## initially bare Pd(111), after adsorbing 5.1 F per nm², removal of one surface atom as PdF2(g), 0.79 nm² cell
RPBE//r2SCAN+rVV10 results
remark: not checked against measurements; an upper bound; its electronic state is in doubt; r2SCAN+rVV10's magnetism here may be an artefact
ΔE_removal at the most favorable site found, with any ligands drawn from the surface: 2.29 eV

## Al3Ru2 [I4/mmm], indium replacing aluminum, energetically preferred site among the inequivalent ones
r2SCAN results
remark: not checked against measurements
In impurity formation energy, referenced to bulk In and bulk Al: 1.66 eV